DFT results

* Ta5TiWCo5 (Cm): PBEsol (remark: not the ground state) avg. distance from Ti to its 14 NNs 2.804 Å, avg. distance from Ta to its 14 NNs 2.826 Å
* Ge2TeS2 (#9), Sn replacing Ge (4-fold site), substitution level 1/12: r²SCAN unit-cell parameter a 9.406 Å, unit-cell edge length b 14.88 Å, c lattice constant 6.878 Å, average of the 4 shortest interatomic distances from the doping site 2.616 Å, per-atom volume change ΔV/V_0 1.306 %
* δ-Sb2Te: rev-vdW-DF2 density of states N(E) averaged over approximately E_F ± 0.4 eV 0.186 states/eV per atom
* ScGeSb3Te7 (P3m1), Br substituting for Te (site 6 of 7), 1 in 28: LDA theoretical widest DOS gap near the Fermi level E_F 0.233 eV, theoretical E_gap (HOMO-LUMO) 0.000 eV
* AlPSe3 (#146), nanosheet, 1L: vdW-DF3-opt2 theoretical lowest direct band-gap energy E_dir 1.185 eV
* Ba6Mg6As5PH6 (#157): vdW-DF-cx (remark: doubtful: it includes the strain energy of another functional's geometry) ΔE_f -0.94 eV atom⁻¹
* MoAl (#129), (100) facet, 9.6 Å thick film: vdW-DF-cx E_vac − E_F 4.20 eV
* face-centered cubic Pt, (110) facet, 9.7 Å thick film: HSE06 E_vac − E_F 5.24 eV; vs measured: work function = 5.84 eV (single crystal, (110) face, field emission)
* La3Pd4 (#11), neutral La-site vacancy (7-fold site), supercell size: 28 atoms, chemical potential limit: La-rich: r²SCAN+rVV10 energy of formation 2.95 eV
* TaPd7 (C2/m), Li substituting for Pd (next to 8 Pd and 4 Ta), 1 in 28: r²SCAN+D3(BJ)-ATM+SOC (remark: doubtful: it includes the strain energy of another functional's geometry) substitution energy E_sub 0.25 eV
* TaPt2, film, in (001) orientation,, ~8 Å thick ({11-20} of the parent hexagonal lattice): WC density of states N(E) averaged over approximately E_F ± 0.2 eV 0.508 states/eV per atom
* ScPdNi4 (#216), neutral Pd-on-Ni antisite defect, 24-site supercell: LDA density of states N(E) averaged over approximately E_F ± 0.4 eV 1.255 states/eV per atom
* TiMoMn4 (#216), neutral Ti-site vacancy, 24-site supercell: HISS density of states N(E) averaged over approximately E_F ± 0.4 eV 0.727 states/eV per atom
* B4PAsSb2 (#25), Si replacing As, substitution level 1/8: r²SCAN unit-cell parameter a 3.497 Å, unit-cell edge length b 3.494 Å, c lattice constant 9.961 Å, average of the 4 shortest interatomic distances from the doping site 2.067 Å, per-atom volume change ΔV/V_0 -0.247 %
* BaNiCu2 (#160), (11-20) facet, 4.2 Å thick film: r²SCAN mean distance to the closest neighbouring atom 2.457 Å, film thickness t from the outermost nuclear positions 2.525 Å, smallest interatomic separation 2.305 Å
* Hf4Mn (#87), (110) facet, 10.9 Å thick film: r²SCAN surface energy 1.75 J/m²